Q: What does r2SCAN+rVV10 give for the reaction Si-O + HBr → Si-Br + H-O of one molecule with one Si-O bond in methyl-terminated OSG (SiCOH) with Me/Si ≈ 0.67 (Si27C18O45H54 cell) (at one 1.61 Å bond picked as typical, with the attacked Si bonded to 4 O, and the leaving O to 2 Si at an angle of 145° to the bond, in the product) (remark: the glass is a bond-switching model)?
A: The Bader charge on the attacked Si atom is 3.14 e, the Bader charge on the leaving O atom is -1.50 e, the Bader charge on the Br atom of the molecule is -0.70 e and the Bader charge on the transferred H atom is 0.67 e.

Task: estimate the r2SCAN+rVV10 result for the reaction Si-Si + NH3 → Si-NH2 + H-Si of one molecule with one Si-Si bond in hydrogenated amorphous silicon carbide (SiC:H) with 42% H (modelled as Si40C44H60) (at one 2.31 Å bond picked as typical, with the attacked Si bonded to 1 H, 2 C and 1 Si, and the leaving Si to 2 C and 2 Si at angles of 103°, 113° and 114° to the bond, in the product) (remark: the glass is a bond-switching model).
Answer: Bader charge on the attacked Si atom 2.86 e, Bader charge on the leaving Si atom 2.09 e, Bader charge on the N atom of the molecule -1.61 e and Bader charge on the transferred H atom -0.68 e

Task: estimate the r2SCAN+rVV10 result for the reaction Si-N + H2 → Si-H + H-N of one molecule with one Si-N bond in hydrogenated amorphous silicon carbonitride (a-SiCN:H, 39 at.% H, Si36N22C28H54 cell) (at one 1.73 Å bond picked as typical, with the attacked Si bonded to 2 N and 2 C, and the leaving N to 1 H and 2 Si at angles of 121° and 123° to the bond, with the molecule beside it, before it reacts) (remark: the glass is a bond-switching model).
Answer: Bader charge on the attacked Si atom 2.97 e, Bader charge on the leaving N atom -1.98 e, AIM charge on the attacking hydrogen atom from the reactant molecule -0.01 e and Bader charge on the transferred H atom 0.01 e